{"compound": "β-Si3N4(0001) with surface densities of 6.0 nm⁻² for NH2 and 6.0 nm⁻² for NH", "system": "band of the twist of NH2 bonded to two Si (mixed with the Mo-N stretch of N bonded to Mo and Si; the higher in wavenumber of 2 such; one mode per cell) at the reacting site after the step N-H* + MoF6 → N-MoF5* + HF, lateral cell size 1.5 nm²", "method": "DFT-PBEsol", "remark": "not checked against measurements; the product may have lower forms", "infrared intensity (per cell, field normal to the surface) [km/mol]": 23}
{"compound": "hydrogen-terminated silicon (100)-(2×1) with one hydrogen atom at each end of every dimer", "system": "band of the twist of CH2 bonded to C and Si (mixed with the rock of CH3 bonded to C; the higher in wavenumber of 2 such; one mode per cell) at the reacting site after the step Si-H* + Si(nPr)Cl3 → Si-Si(nPr)Cl2* + HCl, lateral cell size 1.2 nm²", "method": "r2SCAN+rVV10", "remark": "not checked against measurements; this method's intensities are noisy on Si and Ge, and weak ones by twofold or more; the product may have lower forms", "infrared intensity (per cell, field normal to the surface) [km/mol]": 0.3}
{"compound": "hydroxylated α-cristobalite SiO2(101) (single silanols, 4.9 OH/nm²)", "system": "band of the C-H stretch of CH2 bonded to C and N (the higher in wavenumber of 2 such; one mode per cell) at the reacting site after the step O-H* + Hf(NEtMe)4 → O-Hf(NEtMe)3* + HNEtMe, lateral cell size 1.6 nm²", "method": "r2SCAN+rVV10", "remark": "not checked against measurements; the product may have lower forms", "infrared intensity (per cell, field normal to the surface) [km/mol]": 6.4}